Calculated properties

a-InGaZnO4 obtained at a quenching rate of 270 K ps⁻¹, O atom (bonded to 4 Zn; 3.76 Å from the defect) at interstitial H (charge -1; as H on metal; nearest metals Zn at 1.7 Å, In at 1.8 Å, Zn at 2.9 Å, Ga at 3.2 Å and In at 3.4 Å) by r2SCAN (remark: not checked against measurements; a learned potential made the glass; usually not the lowest form at this charge; includes a lasting rearrangement of the glass; without the cell's charged background, about 0.2 eV higher per unit of positive charge; with the core hole its sign may differ) => O 1s binding energy shift without final-state effects, relative to the O average in the defect-free film 0.48 eV, O 1s binding energy shift in the initial-state approximation, relative to the same atom without the defect 0.20 eV